First-principles data

At the r2SCAN with HSE06 band edges level, a Li dopant on a Zn site in BeZn$_{2}$O$_{3}$ (Imm2, No. 44) (remark: further charges may be stable) shows a zero phonon line (electron capture at charge 0) of 2.80 eV, a relaxation energy (electron capture at charge 0) of 1.04 eV, a mean phonon energy (electron capture at charge 0) of 72 meV, a lower bound on the Huang Rhys factor (electron capture at charge 0) of 14.5, a classical barrier to nonradiative capture (electron capture at charge 0) of 0.75 eV and an emission peak if radiative (electron capture at charge 0) of 1.76 eV.
At the r2SCAN with HSE06 band edges level, a vacancy on the Bi sublattice in pucherite (bismuth vanadate) (remark: further charges may be stable) shows a transition level above valence band (+3/+2) of 0.51 eV, a transition level below conduction band (+3/+2) of 3.23 eV, a transition level above valence band (+2/+1) of 0.84 eV, a transition level below conduction band (+2/+1) of 2.89 eV, a transition level above valence band (+1/-3) of 0.99 eV and a transition level below conduction band (+1/-3) of 2.74 eV.
According to r2SCAN, NbSr$_{2}$N$_{3}$(001) surface (C2/c, No. 15) (terminated by N over Sr, from the bulk band edges) has an electron affinity of 1.70 eV.
According to r2SCAN with HSE06 band edges, a N dopant on an O site in SnAl$_{4}$O$_{7}$ (Pmn2$_{1}$, No. 31) (4b site (0.22, 0.36, 0.17)) (remark: further charges may be stable) has a transition level above valence band (0/-1) of 2.10 eV and a transition level below conduction band (0/-1) of 2.57 eV.